DFT results

At the r2SCAN+U and HSE06 level, Fe-1212 (Sr₂YCu₂FeO₇) (space group #46) shows a stiffness coefficient c11 of 190 GPa, a stiffness coefficient c12 of 76.1 GPa, a stiffness coefficient c13 of 70.8 GPa, a stiffness coefficient c22 of 236 GPa, a stiffness coefficient c23 of 85.4 GPa and a stiffness coefficient c33 of 260 GPa.
According to HSE06 + SOC, holes in CaCu2S2 (space group P-3m1) has a S (900 K, doping 1e+18 cm⁻³) of 727 μV/K, a S (900 K, doping 1e+19 cm⁻³) of 529 μV/K, a S (900 K, doping 1e+20 cm⁻³) of 334 μV/K and a S (900 K, doping 1e+21 cm⁻³) of 154 μV/K.
At the DFT-r2SCAN level, RbAu(IO₃)₄ (space group #5) shows a longitudinal e_max of 0.56 C m⁻², a largest longitudinal piezoelectric charge coefficient of 15.8 pC/N, a maximum shear piezoelectric response d_shear of 31.9 pC/N, an abs(dh) of 16.1 pC/N, a longitudinal piezoelectric g constant maximised over direction of 178 mV m/N and a largest squared thickness coupling factor of 9.4 %.
At the DFT-r2SCAN level, fresnoite (Ba₂TiSi₂O₈) (remark: without LO-TO splitting) shows a highest phonon wavenumber at q = 0 (without LO–TO splitting) of 1037 cm-1.
According to r2SCAN+rVV10, BaAl2S4 (space group Cccm) has a mean onsite force constant of the barium atoms of 69 N/m, a mean onsite force constant of the aluminum atoms of 216 N/m and a mean onsite force constant of the sulfur atoms of 144 N/m.
According to r2SCAN+rVV10, the manganese iron sulfide MnFeS₂ (space group #115) has a mean onsite force constant of the manganese atoms of 142 N/m, a mean onsite force constant of the iron atoms of 116 N/m and a mean onsite force constant of the sulfur atoms of 131 N/m.
According to HSE06 + SOC, electrons in SnB4O7 (space group Pmn21) has a maximum power factor per unit relaxation time (PF/τ) at 300 K of 3.2 ×10¹⁰ W/(m K² s), a maximum power factor per unit relaxation time (PF/τ) at 600 K of 9.3 ×10¹⁰ W/(m K² s) and a maximum power factor per unit relaxation time (PF/τ) at 900 K of 16 ×10¹⁰ W/(m K² s).
According to DFT-r2SCAN, Nd₃AgSiS₇ (space group #173) (at 600 K) has a single-grain lattice thermal conductivity κl (a axis, 100 nm grain) of 0.77 W/mK, a lattice thermal conductivity along the b axis within a single 100 nm grain of 0.77 W/mK and a κL ∥ c (within one 100 nm grain) of 1.6 W/mK.
At the DFT-r2SCAN level, the barium iridium oxide Ba₂IrO₃ (space group #71) shows a calculated band-gap energy (incl. SOC) of 0.00 eV.
At the r2SCAN+U level, CaCrP2O7 (space group P-1) shows a net spin moment of 0.00 μB/atom.
According to DFT-r2SCAN, Sr₄MgSi₂N₆ (space group #70) (at 300 K) has a median MFP of heat-carrying phonons of 7.8 nm, a median group speed of heat-conducting phonon modes of 2.9 km s⁻¹ and a median heat-carrier lifetime of 3.9 ps.
According to DFT-r2SCAN, Ho2O3 (space group C2/m) has a Ho rms displacement from equilibrium along a, ⟨u_a²⟩^(1/2), at 298 K of 0.072 angstrom, a √⟨u_b²⟩ of Ho at 298 K of 0.061 angstrom, a u_rms of Ho along c at 298 K of 0.068 angstrom, an O rms displacement from equilibrium along a, ⟨u_a²⟩^(1/2), at 298 K of 0.088 angstrom, a √⟨u_b²⟩ of O at 298 K of 0.076 angstrom and a u_rms of O along c at 298 K of 0.080 angstrom.